Computed values

Compound & System & Method & Remark & Result \\
\hline
6-atom molybdenum cluster on oxygen-covered Ru(0001) (1/4 monolayer, hcp hollows, 2×2) & before reaction with the surface & r²SCAN+rVV10 & this method missed its lab check; a larger cell may hold a lower, longer shape; rests on an intact structure that is metastable against reacting with the surface; the slab's magnetism may be an artefact; the heaped form may be barely stable, or a saddle & energy of the heaped or upright form less the flat-lying form 0.77 eV \\
(0001)-oriented graphite & one impact of a neutral 48 eV Ar atom, normally incident on a substrate at 0 K, aimed 0.1 Å off the center of the widest hollow among the outermost atoms, along a line 1.32 and 1.36 Å from two top-layer carbon atoms, depths from the outermost substrate atom, negative on the vacuum side & r²SCAN molecular dynamics & one trajectory, not a mean & increase in potential energy at t = 229.8 fs 15.26 eV \\
H2S adsorbed on TiN(111), with a full layer of F in the places of the next N & coverage 1.08 per nm², intact & r²SCAN+rVV10 & not checked against measurements; an idealized termination & ΔE$_{ads}$ (negative means binding) -0.16 eV \\
cyclo[C(CHCH$_2$)CHCH(O)CHCHCH]* + * → cyclo[C(CCH$_2$)CHCH(O)CHCHCH]* + H* over Mo(111) & - & r²SCAN+rVV10//rev-vdW-DF2 & not checked against measurements & ΔE$_{rxn}$ (species adsorbed separately) 0.10 eV \\